DFT results

With r²SCAN+rVV10 shifted to the HSE06 gap, we obtain for CuLaTe2 (space group P-42_1m, no. 113) a calculated energy difference ΔE (absorption onset minus band gap) of 0.24 eV, a direct absorption onset at α = 10 μm⁻¹ of 2.42 eV, a direct absorption coefficient at 589 nm of 2.1 per μm and a photovoltaic efficiency limit of a 0.5 μm film from direct optical transitions of 19.9 %.